DFT results

the reaction Ru(acac)3* → Ru(CH3C(O)CHC(CH2)O)(acac)2* + H* on Ru(10-15) precovered with 8.9 H per nm² (1.69 nm² cell, acac: acetylacetonate) was studied in harmonic transition-state theory on r2SCAN+rVV10//rev-vdW-DF2 (remark: the same calculation in rev-vdW-DF2 missed its lab check on clean surfaces' barriers; may be too fast, as any rise to the separated fragments isn't counted), where its log10 of the forward rate coefficient in s⁻¹ at 200 °C equals 12.4, its log10 of the forward rate coefficient in s⁻¹ at 300 °C equals 12.4, its log10 of the forward rate coefficient in s⁻¹ at 400 °C equals 12.5 and its log10 of the reactive uptake coefficient at 300 °C, excluding site blocking by the layer equals 0.0.
the surface reaction in which Rh(chd)* splits into Rh(cyclo[CH2CHCHCHCHCH])* and H* on a Rh(100) slab (chd: 1,3-cyclohexadiene) was studied in harmonic transition-state theory on optB88-vdW//rev-vdW-DF2 (remark: the same calculation in rev-vdW-DF2 missed its lab check on barriers), where its log10 of the forward rate coefficient in s⁻¹ at 200 °C equals 5.3, its log10 of the forward rate coefficient in s⁻¹ at 300 °C equals 6.6 and its log10 of the forward rate coefficient in s⁻¹ at 400 °C equals 7.6.
Within harmonic transition-state theory on rev-vdW-DF2, the reaction Mo(CH2CHCH2)Cp(CO)2* → Mo(CH2CCH2)Cp(CO)2* + H* on Mo(321) precovered with 10.8 NH per nm² (1.67 nm² cell) (remark: this method missed its lab check on clean surfaces' barriers; an adsorbed state may be short-lived; it may split as it lands; may be too fast, as any rise to the separated fragments isn't counted) is found to have a log10 of the forward rate coefficient in s⁻¹ at 200 °C of 2.0, a log10 of the forward rate coefficient in s⁻¹ at 300 °C of 3.8 and a log10 of the forward rate coefficient in s⁻¹ at 400 °C of 5.1.
(CH3)2NNH2* → N(CH3)2* + NH2* on NH/Ir(111) (NH precoverage = 7.8 nm⁻²) (1.03 nm² cell) was studied in harmonic transition-state theory on r2SCAN+rVV10//rev-vdW-DF2 (remark: the same calculation in rev-vdW-DF2 missed its lab check on clean surfaces' barriers; the layer has a lower arrangement that the search missed; may be too fast, as any rise to the separated fragments isn't counted), where its log10 of the forward rate coefficient in s⁻¹ at 200 °C equals 6.0, its log10 of the forward rate coefficient in s⁻¹ at 300 °C equals 6.8 and its log10 of the forward rate coefficient in s⁻¹ at 400 °C equals 7.4.